DFT results

r2SCAN+D4 predicts that Hg$_3$Se$_2$F$_2$ in I2$_1$3, No. 199 has a net magnetic moment μ of 0.00 μB per atom.

r2SCAN+rVV10 predicts that CaBa$_2$I$_3$Br$_3$ in P3, No. 143 has a net magnetic moment μ of 0.00 μB per atom.